{"formula": "FeNbO3F", "sg": "No. 11", "xc": "r²SCAN+U", "rms displacement u_rms of O along [100] at T = 298 K [Å]": 0.098, "RMS atomic displacement (O, b axis, 298 K) [Å]": 0.095, "square root of the c-axis mean-square displacement (MSD) of O at 298 K [Å]": 0.081, "rms displacement u_rms of F along [100] at T = 298 K [Å]": 0.078, "RMS atomic displacement (F, b axis, 298 K) [Å]": 0.102, "square root of the c-axis mean-square displacement (MSD) of F at 298 K [Å]": 0.111}
{"formula": "Cu2CdSnSe3S", "sg": "Cm", "xc": "r2SCAN", "rms displacement u_rms of Sn along [100] at T = 298 K [Å]": 0.103, "RMS atomic displacement (Sn, b axis, 298 K) [Å]": 0.102, "square root of the c-axis mean-square displacement (MSD) of Sn at 298 K [Å]": 0.099, "rms displacement u_rms of Se along [100] at T = 298 K [Å]": 0.111, "RMS atomic displacement (Se, b axis, 298 K) [Å]": 0.107, "square root of the c-axis mean-square displacement (MSD) of Se at 298 K [Å]": 0.109}
{"formula": "BaAg2GeSeS3", "sg": "P1", "xc": "r²SCAN+rVV10", "rms displacement u_rms of S along [100] at T = 298 K [Å]": 0.110, "RMS atomic displacement (S, b axis, 298 K) [Å]": 0.115, "square root of the c-axis mean-square displacement (MSD) of S at 298 K [Å]": 0.113}
{"formula": "NbOF3", "sg": "No. 63", "xc": "r²SCAN+rVV10", "rms displacement u_rms of F along [100] at T = 298 K [Å]": 0.123, "RMS atomic displacement (F, b axis, 298 K) [Å]": 0.122, "square root of the c-axis mean-square displacement (MSD) of F at 298 K [Å]": 0.131}